DFT results

CH₂F₂ on Si₀.₅Ge₀.₅(100)-(2×1):H, one H on every dimer atom, 0.82 intact molecules per nm²
functional: r2SCAN+rVV10
remark: one random arrangement of the alloy
d_min(F_ads···Ge_surf), nonbonded: 3.26 Å
largest C-F bond length change upon adsorption: 0.007 Å
largest C-H bond length change upon adsorption: 0.000 Å